Simulation summary

## am-InGaZnO4, O atom (bonded to 2 Ga and 1 Zn; 2.00 Å from the defect) at an O vacancy (charge +2; the missing O was bonded to 2 Ga and 1 Zn; nearest metals Ga at 1.6 Å, Zn at 1.9 Å, Zn at 2.5 Å, Ga at 2.8 Å and Zn at 3.1 Å)
DFT (r2SCAN) results
remark: such values missed their lab check; a learned potential made the glass; includes a lasting rearrangement of the glass
NQCC C_Q for ¹⁷O: 5.09 MHz
electric-field-gradient (EFG) asymmetry η: 0.66